crystal  space group  system  functional  remark  result  measured
CSi₇  No. 38  P_{C} defect, 1 in 4  GGA-PBEsol  -  D(E) averaged from about 0.4 eV below to about 0.4 eV above EF 0.129 states/eV per atom  -
ordered Cd₀.₅Zn₀.₅Te₀.₂₅Se₀.₇₅  No. 42  -  PBE+D3  doubtful: it includes the strain energy of another functional's geometry  formation energy -0.57 eV per atom  -
rammelsbergite (nickel diarsenide)  No. 58  (0 0 1) surface plane, 8.9 Å film  GGA-PBEsol  -  surface energy 1.24 J/m2  -
zinc selenide  No. 136  -  HSE06@PBE  -  computed band gap Eg 2.23 eV  ZnSe (phase not stated): band gap = 2.7 eV (300 K, direct; zincblende and wurtzite not distinguished)
Cu₃NiRu  No. 107  (1 1 0) surface plane, 5.3 Å film  GGA-PBEsol  -  nearest-neighbor distance averaged over all atoms 2.460 Å; vertical distance between the film's topmost and bottommost nuclei 3.528 Å; shortest interatomic distance d_min 2.411 Å  -
ilmenite sodium antimonate  No. 148  V_{Na}⁰ defect, 40-atom cell, from the pure elements  SCAN  doubtful: it includes the strain energy of another functional's geometry  E_form 5.90 eV  -
CrB4  Pnnm  (010) surface, 5.4 Å film  PET-OMat-S (machine-learned potential)  -  surface energy 4.03 J/m2  -
zinc-blende MgSe  F-43m  (110) surface, 10.5 Å film  HSE06@PBE  -  computed band gap Eg 3.64 eV  bulk MgSe (zincblende, F-43m): band gap = 4.0 eV
ordered Hg₀.₂₅Zn₀.₇₅S₀.₅Te₀.₅  No. 1  -  GGA-PBEsol  -  lattice parameter along the a axis 4.103 Å; lattice parameter b 7.155 Å; cell parameter along the c axis 7.200 Å; density 5.955 g/cc; nearest-neighbor distance averaged over all atoms 2.450 Å; average distance from Zn to its 4 nearest neighbors 2.498 Å  -
ordered Mg₀.₄Zn₀.₆S  No. 160  (11-20) surface plane, 3.9 Å film  GGA-PBEsol  -  electron affinity (EA) 3.22 eV  -
ordered Zr₀.₅Hf₀.₅O₂  No. 119  (1 0 0) surface plane, 8.0 Å film  GGA-PBE  -  ionisation energy 6.72 eV  -
MgO₄Sn₃  No. 38  -  r²SCAN  doubtful: it includes the strain energy of another functional's geometry  formation energy -1.66 eV per atom  -
GePb₃Sn₂  No. 44  (0 1 0) surface plane, 20.9 Å film  PBEsol+D3(BJ)  doubtful: it includes the strain energy of another functional's geometry  surface energy 0.73 J/m2  -
MgS₂SeZn₂  No. 156  Mgᵢ⁰ defect, under +1.5% of biaxial strain in the (0001) plane (on the ordered crystal's own axes), 24-atom cell  GGA-PBEsol  -  computed max. energy gap near EF 0.579 eV; computed highest occupied to lowest unoccupied eigenvalue gap 0.061 eV  -
Bi2Sb2SeTe5  Pm  sheet, 1 layer  rVV10  doubtful  electron affinity (EA) 4.56 eV  -
Sc2AlN3  P21/m  -  HSE06  -  computed band gap Eg 1.49 eV  -
MnCu  R-3m  -  GGA-PBEsol  not the ground state  D(E) averaged from about 0.2 eV below to about 0.2 eV above EF 1.064 states/eV per atom; ⟨vF⟩ 3.164 10⁵ m/s; DOS spin polarization near EF -23.46 %; largest on-site spin moment 2.539 μB  -
iron carbide  No. 62  B_{C} defect, 25% B  GGA-PBE  -  D(E) averaged from about 0.4 eV below to about 0.4 eV above EF 0.929 states/eV per atom; DOS spin polarization near EF -8.39 %; total magnetization of the cell 20.94 μB; largest on-site spin moment 2.009 μB  -
Al₂NbRu₄Ti  No. 166  Cᵢ⁰ defect, 32-atom cell, from the pure elements  GGA-PBE  -  E_form 1.28 eV  -
stannite Cu2CdGeSe4  I-42m  (100) surface, 14.3 Å film  r²SCAN  -  electron affinity (EA) 4.95 eV  -
S₄SnZr  No. 74  (1 1 0) surface plane, 10.3 Å film  HSE06@PBE  -  computed lowest direct bandgap 2.006 eV  -
4H-SnS2  P63mc  sheet, 3 layers  HSE06@PBE  -  ionisation energy 7.22 eV  SnS2 (P-3m1): ionisation energy = 6.44 eV (single crystal, 300 K, slight surface contamination, possible band bending, XPS)
Bi₂GeTe₄  No. 166  atomically thin sheet, 2 layers  r²SCAN+rVV10  -  ionisation energy 5.01 eV  -
As₄Br₃P₃  No. 8  -  PET-MAD-S 1.6+D3(BJ) (machine-learned potential)  -  wavenumber of the lowest-lying optical phonon at the Brillouin zone centre (negative if imaginary) 26.04 1/cm  -